Simulation summary

1. Co in No. 194, under [0001] uniaxial tensile stress: GGA-PBEsol (remark: past the first instability in PBEsol) d(Co–Co) (most elongated Co–Co bond, tensile strain ε = 12.5%) 2.631 angstrom, d(Co–Co) (most elongated Co–Co bond, tensile strain ε = 15%) 2.671 angstrom, d(Co–Co) (most elongated Co–Co bond, tensile strain ε = 17.5%) 2.712 angstrom, d(Co–Co) (most elongated Co–Co bond, tensile strain ε = 20%) 2.753 angstrom, d(Co–Co) (most elongated Co–Co bond, tensile strain ε = 22.5%) 2.794 angstrom, d(Co–Co) (most elongated Co–Co bond, tensile strain ε = 25%) 2.836 angstrom
2. In-Zn-O in the amorphous phase (In:Zn at. ratio 1:2), In atom (bonded to 5 O; 3.53 Å from the defect) at an O vacancy (charge 0; the missing O was bonded to 2 In and 2 Zn; nearest metals In at 1.5 Å, Zn at 1.9 Å, Zn at 2.4 Å, In at 2.5 Å and Zn at 2.9 Å): r²SCAN (remark: not checked against measurements; a learned potential made the glass; includes a lasting rearrangement of the glass; with the core hole its sign may differ) In 1s XPS binding energy shift (initial-state approximation) referenced to the mean of all In sites in the defect-free film -0.24 eV, ΔE_B(In 1s, initial state) with respect to the same site in the defect-free cell -0.02 eV
3. diamond-cubic Ge, Si–vacancy pair (SiGe–VGe), total spin moment of 2 μB in the -2 charge state and 1 μB in the -3 charge state: HSE06 + one-dimensional multiphonon theory (remark: the spin is unsure; the pair isn't bound at some charges; depends on the cell's size; from an extrapolated curve; other routes probably dominate; such values missed their lab check badly, and real capture can be far faster) electron-capture cross section of the -2 charge state at 300 K, direct multiphonon process 4.8e-18 cm², electron-capture cross section of the -2 charge state at 150 K, direct multiphonon process 1.4e-19 cm², electron-capture cross section of the -2 charge state at 450 K, direct multiphonon process 2.1e-17 cm², electron trapping coefficient at 300 K via direct multiphonon emission, trap charge state -2 prior to capture 1.2e-10 cm³/s, activation energy of the electron capture cross-section near 300 K, charge state -2 0.11 eV
4. otherwise H-covered Si(001)-2×1, band of the umbrella of GeH3 bonded to Si (one mode per cell) at the reacting site after the step Ge2H6(g) → GeH3* + GeH3* (at the two atoms of one dimer (bare Si and bare Sn)), 2.4 nm² cell: rev-vdW-DF2 (remark: the product may have lower forms) harmonic normal-mode frequency 756 1/cm
5. post-reaction adduct of the vapor-phase protonolysis Sc(N(CH3)2)3 + HBr → Sc(N(CH3)2)2Br + HN(CH3)2, multiplicity = 1: r2SCAN-D4//ωB97X-D3(BJ) (remark: not checked against measurements) ΔH_298 with respect to the isolated reactants -265.9 kJ mol⁻¹
6. amorphous In-Ga-Zn oxide (In:Ga:Zn = 1:1:2), H atom (of a hydroxyl; nearest O at 1.001 and 1.67 Å; its O has Zn at 1.90 Å (which has 4 O), Zn at 2.03 Å (4 O), Zn at 2.19 Å (4 O)) at interstitial H (charge -1; as a hydroxyl; nearest metals Zn at 2.4 Å, Zn at 2.5 Å, Zn at 2.6 Å, Zn at 2.7 Å and In at 2.8 Å): HSE06 on r2SCAN geometries (remark: such values missed their lab check, which had only other elements; a learned potential made the glass; it may ionize in a larger cell; metals trap two of the electrons, and in HSE06 such forms are almost never as stable as charge +1) C_Q (e²qQ/h) of ²H 0.190 MHz, EFG tensor asymmetry 0.08
7. Ru2Si in No. 62, freestanding 0.7-nm-thick (100)-oriented thin film, slab of 16 atomic planes cleaved to leave Ru 0.18 Å above the underlying Si plane on each face, conduction along [010] at 300 K: PBEsol + non-self-consistent spin-orbit coupling on rescaled r2SCAN geometries (remark: not checked against measurements; functionals differ widely on its moments) ballistic conductance per unit width 6.92 G₀/nm, G_ballistic/A 0.766 ×10¹⁵ S/m², ballistic conductance per unit area relative to bulk 1.05, CRTA conductivity divided by the bulk value at identical τ 0.760
8. aqueous oxidation of the Si-Si bond of SiF3-SiH2BH3⁻ (a cluster model of boron-doped silicon) by peracetic acid, explicit solvation by 3 extra waters, 1 molar etchant, oxidation in more than one elementary step: PBE0-D3(BJ)/SMD//B3LYP-D4 (remark: this method missed its lab check) Gibbs free energy of the reactant complex relative to the separated reactants at 25 °C 22.9 kJ mol⁻¹, G(adduct intermediate) − G(separated reactants) at 25 °C 49.3 kJ mol⁻¹, second transition-state free energy at 25 °C for silicon–oxygen bond formation with hydrogen transfer and cleavage of the Si–Si and O–O bonds, referenced to infinitely separated reactants 56.3 kJ mol⁻¹, relative Gibbs energy of the post-reaction complex (25 °C, separated reactants as zero) -479.5 kJ mol⁻¹